Q: What does optB88-vdW//rev-vdW-DF2 give for the reaction BF* → B* + F* on Mo(110) precovered with 23.2 B per nm² (1.12 nm² cell) (remark: the same calculation in rev-vdW-DF2 missed its lab check on clean surfaces' barriers; the barrier may be too high, as the path starts above the reactants' lowest state)?
A: The intrinsic activation energy of the surface step, from the adsorbed reactant is 1.37 eV, the transition-state energy relative to the separately adsorbed products is 1.39 eV and the difference in gas-referenced transition-state energy between the covered and clean surfaces (covered − clean) is -0.31 eV.